Formula & Symmetry & Case & Method & Remark & Energy of substitution [eV] \\
\hline
Ca2RhIn3 & R-3m & Sr substituting for Ca, 1 in 8 & MACE-MPA-0 (machine-learned potential) & - & 0.17 \\
BaHf2O5 & C2/m & Ca substituting for Ba (12-fold site), 1 in 6 & PBEsol & - & 0.46 \\
In1 Pd2 Th2 & P4/mbm, tetragonal & substitutional Ga impurity at the In site, 1 in every 6 substituted & r2SCAN & - & 0.23 \\
Y4N3 & Pm-3m & O substituting for N, 1 in 24 & r2SCAN & doubtful & -2.65 \\
Cd5HgSe6 & R3 & Sb substituting for Se (site 3 of 4), 1 in 12 & r2SCAN & - & 2.45 \\
2H-elemental silver & - & substitutional Cu impurity, 1 in every 36 substituted & r2SCAN+SOC & - & 0.43 \\
P2Se & P21/m & Si substituting for P (next to 3 P), 1 in 16 & HSE06+D3(BJ) & - & 0.81 \\
Ga7 P5 Sb2 & Cm, monoclinic & substitutional In impurity at the Ga site (site 3 of 7), 1 in every 21 substituted & LDA & doubtful: it includes the strain energy of another functional's geometry & 0.22 \\
Fe4 Si3 Ti1 & P4/mmm, tetragonal & substitutional Sb impurity at the Si site (site 3 of 3), 1 in every 12 substituted & r2SCAN & - & 3.73 \\
Ge7S2Se2Te3 & Cm & Sb substituting for Ge (site 6 of 7), 1 in 28 & PET-MAD-S 1.6 (machine-learned potential) & - & 0.39 \\
MgCu2SiSe4 & Pmn21 & Be substituting for Cu, 1 in 8 & r2SCAN & - & 0.85 \\
tetragonal BTO & - & substitutional Y impurity at the Ba site, 1 in every 8 substituted & r2SCAN+rVV10 & - & -0.30 \\